First-principles data

[HSE06] polar orthorhombic HfO₂ (space group Pca2₁, #29), magnesium–nitrogen complex (Mg_Hf–N_O), charge +2, spin 1/2, on the O site with 3 Hf at a mean 2.10 Å, about C1 symmetry, nucleus: O with 1 N at 1.36 Å, 2 Hf at 2.24 to 2.39 Å and 1 Mg at 2.36 Å, 1.36 Å from the atom with the most spin (remark: the electron may be partly the host's own): ¹⁷O Fermi contact term = -18.6 MHz, anisotropic part b of the ¹⁷O hyperfine interaction (A∥ = a_iso + 2b) = -24.4 MHz, ¹⁷O nuclear quadrupole coupling e²Qq/h = -12.8 MHz, η_EFG = 0.46, local spin population from Voronoi analysis = 0.129 electrons, net s-electron spin within the atom's projector augmented-wave sphere = 0.003 electrons
[HSE06] periclase (MgO), sodium substitutional on magnesium (Na_Mg), charge 0, spin 1/2, about Cs symmetry, nucleus: O with 5 Mg at 2.13 to 2.17 Å and 1 Na at 2.23 Å, with the most spin (remark: HSE06, which gave the structure, may spread the hole too far; its structure isn't quite that of the measured centre): ¹⁷O Fermi contact term = -30.5 MHz, anisotropic part b of the ¹⁷O hyperfine interaction (A∥ = a_iso + 2b) = -85.3 MHz, ¹⁷O nuclear quadrupole coupling e²Qq/h = -10.7 MHz, η_EFG = 0.00, local spin population from Voronoi analysis = 0.559 electrons, net s-electron spin within the atom's projector augmented-wave sphere = 0.008 electrons
[r2SCAN on HSE06 geometries] beta-Ga₂O₃, palladium substitutional on gallium (Pd_Ga), charge -1, spin 1, on the Ga site with 6 O at a mean 2.00 Å, about Cs symmetry, nucleus: O with 2 Ga at 1.80 to 1.89 Å and 1 Pd at 2.16 Å, 2.16 Å from the atom with the most spin, mean of 2 alike (remark: in a test radical the isotropic part was over 25% off the all-electron value): ¹⁷O Fermi contact term = -38.4 MHz, anisotropic part b of the ¹⁷O hyperfine interaction (A∥ = a_iso + 2b) = -9.41 MHz
[r2SCAN on HSE06 geometries] baddeleyite (ZrO₂), niobium–silicon complex (Nb_Zr–Si_Zr), charge -1, spin 1, about C1 symmetry, nucleus: O with 3 Zr at 2.14 to 2.22 Å and 1 Nb at 2.21 Å, 2.21 Å from the atom with the most spin (remark: in a test radical the isotropic part was over 25% off the all-electron value): ¹⁷O Fermi contact term = -1.53 MHz, anisotropic part b of the ¹⁷O hyperfine interaction (A∥ = a_iso + 2b) = -2.39 MHz
[r2SCAN on HSE06 geometries] hexagonal La2O3 (space group P-3m1), Ge on La's site next to a vacancy of O, charge 0, spin 1/2, on the O site with 4 La at a mean 2.39 Å, about Cs symmetry, nucleus: O with 4 La at 2.32 to 2.57 Å, part of the defect, 3.39 Å from the atom with the most spin (remark: this charge is never the stable one; in a test radical the isotropic part was over 25% off the all-electron value): ¹⁷O Fermi contact term = -7.13 MHz, anisotropic part b of the ¹⁷O hyperfine interaction (A∥ = a_iso + 2b) = -2.40 MHz
[DD-PBE0 on HSE06 geometries] sapphire (Al₂O₃), silicon–silicon complex (Si_Al–Si_Al), charge -1, spin 1/2, about C3 symmetry, nucleus: O with 1 Si at 1.79 Å and 3 Al at 1.85 to 2.03 Å, 1.79 Å from the atom with the most spin, mean of 3 alike (remark: this charge is never the stable one): ¹⁷O Fermi contact term = -70.1 MHz, anisotropic part b of the ¹⁷O hyperfine interaction (A∥ = a_iso + 2b) = -11.4 MHz, ¹⁷O nuclear quadrupole coupling e²Qq/h = 1.92 MHz, local spin population from Voronoi analysis = 0.071 electrons
[r2SCAN on HSE06 geometries] alpha-quartz SiO₂, gallium–sulfur complex (Ga_Si–S_O), charge +2, spin 1/2, about C1 symmetry, nucleus: O with 2 Si at 1.62 Å, 2.86 Å from the atom with the most spin (remark: in a test radical the isotropic part was over 25% off the all-electron value): ¹⁷O Fermi contact term = -16.3 MHz, anisotropic part b of the ¹⁷O hyperfine interaction (A∥ = a_iso + 2b) = -5.05 MHz
[PBEsol on HSE06 geometries] zircon-type ZrSiO₄, fluorine–nitrogen complex (F_O–N_O), charge -1, spin 1/2, about Cs symmetry, nucleus: O with 1 Si at 1.61 Å and 2 Zr at 2.15 to 2.18 Å, 2.15 Å from the atom with the most spin (remark: this charge is never the stable one): ¹⁷O Fermi contact term = 6.20 MHz, anisotropic part b of the ¹⁷O hyperfine interaction (A∥ = a_iso + 2b) = -1.03 MHz, local spin population from Voronoi analysis = 0.030 electrons
[HSE06] HfSiO4 (space group I41/amd), Sc on Hf's site, charge +1, spin 1, about C1 symmetry, nucleus: O with 1 Si at 1.71 Å, 1 Sc at 2.29 Å and 1 Hf at 2.40 Å, with the most spin (remark: a lower, rearranged state exists): ¹⁷O Fermi contact term = -23.7 MHz, anisotropic part b of the ¹⁷O hyperfine interaction (A∥ = a_iso + 2b) = -59.9 MHz, ¹⁷O nuclear quadrupole coupling e²Qq/h = -13.0 MHz, η_EFG = 0.43, local spin population from Voronoi analysis = 0.791 electrons, net s-electron spin within the atom's projector augmented-wave sphere = 0.012 electrons
[PBEsol on HSE06 geometries] cubic Y₂O₃ (space group Ia-3, #206), silicon substitutional on yttrium (Si_Y), charge 0, spin 1/2, on the Y site with 6 O at a mean 2.28 Å, about C1 symmetry, nucleus: O with 4 Y at 2.21 to 2.31 Å, 2.31 Å from the atom with the most spin (remark: this charge is never the stable one): ¹⁷O Fermi contact term = -10.5 MHz, anisotropic part b of the ¹⁷O hyperfine interaction (A∥ = a_iso + 2b) = -1.29 MHz, ¹⁷O nuclear quadrupole coupling e²Qq/h = -0.90 MHz, local spin population from Voronoi analysis = 0.035 electrons
[DD-PBE0 on HSE06 geometries] HfZrO₄ (space group Pc, #7), gallium–lanthanum complex (Ga_Hf–La_Zr), polar orthorhombic phase, Hf and Zr in alternate (001) planes, charge -1, spin 1/2, about C1 symmetry, nucleus: O with 1 Ga at 1.93 Å, 1 Zr at 2.10 Å, 1 O at 2.13 Å and 1 La at 2.43 Å, 2.13 Å from the atom with the most spin (remark: this charge is never the stable one): ¹⁷O Fermi contact term = -54.8 MHz, anisotropic part b of the ¹⁷O hyperfine interaction (A∥ = a_iso + 2b) = -71.2 MHz, local spin population from Voronoi analysis = 0.440 electrons
[DD-PBE0 on HSE06 geometries] cassiterite (SnO₂), aluminum–zinc complex (Al_Sn–Zn_Sn), charge -2, spin 1/2, about Cs symmetry, nucleus: O with 1 Al at 1.96 Å and 2 Sn at 2.05 to 2.06 Å, 2.69 Å from the atom with the most spin, mean of 2 alike: ¹⁷O Fermi contact term = -3.34 MHz, anisotropic part b of the ¹⁷O hyperfine interaction (A∥ = a_iso + 2b) = -4.03 MHz, ¹⁷O nuclear quadrupole coupling e²Qq/h = 5.78 MHz, local spin population from Voronoi analysis = 0.020 electrons